Calculated properties

r²SCAN gives an O vacancy with added H near the interface of amorphous Al₂O₃ on β-Ga₂O₃(2̄01) (6.0 Å into β-Ga₂O₃ from interface 1) (remark: one site in one model; not checked against measurements) a binding energy (positive if bound) relative to interstitial H 4.3 Å into the β-Ga2O3 (Fermi level at the CBM of β-Ga2O3) of 1.08 eV.